DFT results

VNi₆Si [P4/mmm, tetragonal] (uniaxial strain ∥ [100]: +1.6%) was studied in MACE-MPA-0 (machine-learned potential), where its ΔE vs. the undeformed cell equals 1.899 meV/atom and its uniaxial stress (tension positive) equals 3.471 GPa.
Within r2SCAN, Ba₂MgMoO₆ [P4/mmm, tetragonal] (ordered, space group P4/mmm, 67% unlike pairs) is found to have a density ρ of 6.055 g/cm3 and a mean nearest-neighbor separation of 2.126 Å.